{"formula": "AlYSn2", "sg": "I4/mmm", "xc": "DFT (PBEsol)", "elastic stiffness coefficient c13 [GPa]": 41.44, "elastic stiffness coefficient c33 [GPa]": 126.0, "elastic stiffness coefficient c44 [GPa]": 40.66, "ħω_p (directional average) [eV]": 5.628, "ωp (basal plane) [eV]": 5.951, "ħω_p,c [eV]": 4.919}
{"formula": "GaZn₂Mo", "sg": "P4/mmm", "xc": "DFT (PBEsol)", "elastic stiffness coefficient c13 [GPa]": 123.7, "elastic stiffness coefficient c33 [GPa]": 205.8, "elastic stiffness coefficient c44 [GPa]": 92.60, "ħω_p (directional average) [eV]": 4.801, "ωp (basal plane) [eV]": 5.123, "ħω_p,c [eV]": 4.081}
{"formula": "Ga₂Ba₃O₆", "sg": "I4/mmm", "xc": "DFT (PBEsol)", "elastic stiffness coefficient c13 [GPa]": 60.58, "elastic stiffness coefficient c33 [GPa]": 182.4, "elastic stiffness coefficient c44 [GPa]": 45.11, "isotropic Poisson ratio (VRH)": 0.304, "polycrystalline longitudinal sound velocity [km s⁻¹]": 5.163, "polycrystalline transverse sound velocity [km s⁻¹]": 2.739}
{"formula": "NiYP₂", "sg": "I4̄m2", "xc": "DFT (PBEsol)", "elastic stiffness coefficient c13 [GPa]": 85.25, "elastic stiffness coefficient c33 [GPa]": 227.7, "elastic stiffness coefficient c44 [GPa]": 103.5, "isotropic Poisson ratio (VRH)": 0.236, "polycrystalline longitudinal sound velocity [km s⁻¹]": 6.786, "polycrystalline transverse sound velocity [km s⁻¹]": 3.990}
{"formula": "CuPt₂Mo", "sg": "P4/mmm", "xc": "DFT (PBEsol)", "elastic stiffness coefficient c13 [GPa]": 198.8, "elastic stiffness coefficient c33 [GPa]": 338.9, "elastic stiffness coefficient c44 [GPa]": 144.6, "isotropic Poisson ratio (VRH)": 0.293, "polycrystalline longitudinal sound velocity [km s⁻¹]": 5.078, "polycrystalline transverse sound velocity [km s⁻¹]": 2.747}
{"formula": "CsKH2", "sg": "R3m", "xc": "PBEsol+D4", "elastic stiffness coefficient c13 [GPa]": 4.83, "elastic stiffness coefficient c33 [GPa]": 33.09, "elastic stiffness coefficient c44 [GPa]": 8.30, "isotropic Poisson ratio (VRH)": 0.227, "polycrystalline longitudinal sound velocity [km s⁻¹]": 2.889, "polycrystalline transverse sound velocity [km s⁻¹]": 1.717}
{"formula": "YNaSSe", "sg": "R3m", "xc": "DFT (PBEsol)", "elastic stiffness coefficient c13 [GPa]": 23.96, "elastic stiffness coefficient c33 [GPa]": 63.18, "elastic stiffness coefficient c44 [GPa]": 24.86, "isotropic Poisson ratio (VRH)": 0.234, "polycrystalline longitudinal sound velocity [km s⁻¹]": 4.603, "polycrystalline transverse sound velocity [km s⁻¹]": 2.711}
{"formula": "La2PtSe", "sg": "P4/mmm", "xc": "DFT (PBEsol)", "elastic stiffness coefficient c13 [GPa]": 49.82, "elastic stiffness coefficient c33 [GPa]": 130.7, "elastic stiffness coefficient c44 [GPa]": 20.48, "isotropic Poisson ratio (VRH)": 0.344, "polycrystalline longitudinal sound velocity [km s⁻¹]": 3.670, "polycrystalline transverse sound velocity [km s⁻¹]": 1.789}
{"formula": "NiMoGe", "sg": "P6̄m2", "xc": "DFT (PBEsol)", "elastic stiffness coefficient c13 [GPa]": 145.2, "elastic stiffness coefficient c33 [GPa]": 355.1, "elastic stiffness coefficient c44 [GPa]": 98.03, "isotropic Poisson ratio (VRH)": 0.327, "polycrystalline longitudinal sound velocity [km s⁻¹]": 6.009, "polycrystalline transverse sound velocity [km s⁻¹]": 3.048}
{"formula": "Zn₂CdBeSe₄", "sg": "R3m", "xc": "DFT (PBEsol)", "elastic stiffness coefficient c13 [GPa]": 40.23, "elastic stiffness coefficient c33 [GPa]": 126.8, "elastic stiffness coefficient c44 [GPa]": 22.00, "isotropic Poisson ratio (VRH)": 0.319, "polycrystalline longitudinal sound velocity [km s⁻¹]": 4.287, "polycrystalline transverse sound velocity [km s⁻¹]": 2.212}
{"formula": "V2IrCu", "sg": "P4/mmm", "xc": "DFT (PBEsol)", "elastic stiffness coefficient c13 [GPa]": 193.6, "elastic stiffness coefficient c33 [GPa]": 266.2, "elastic stiffness coefficient c44 [GPa]": 138.0, "ħω_p (directional average) [eV]": 5.901, "ωp (basal plane) [eV]": 6.442, "ħω_p,c [eV]": 4.633}
{"formula": "Al₃Co₄W", "sg": "I4/mmm", "xc": "DFT (PBEsol)", "elastic stiffness coefficient c13 [GPa]": 155.5, "elastic stiffness coefficient c33 [GPa]": 315.6, "elastic stiffness coefficient c44 [GPa]": 137.0, "maximum site-projected spin moment [Bohr magnetons]": 0.750, "isotropic Poisson ratio (VRH)": 0.279, "polycrystalline longitudinal sound velocity [km s⁻¹]": 6.355}